Computed values

NaAgLiSb (sodium silver lithium antimonide) (P6<sub>3</sub>mc, No. 186), -0.5% biaxial strain in the (0001) plane
functional: DFT-PBEsol
lowest optical-branch frequency at the BZ center (negative for an imaginary mode): 47.51 cm-1

ScInAl<sub>2</sub>N<sub>4</sub> (scandium indium aluminum nitride) (P-4m2, No. 115), at 7.5 GPa
functional: DFT-r2SCAN
lowest optical-branch frequency at the BZ center (negative for an imaginary mode): 114.8 cm-1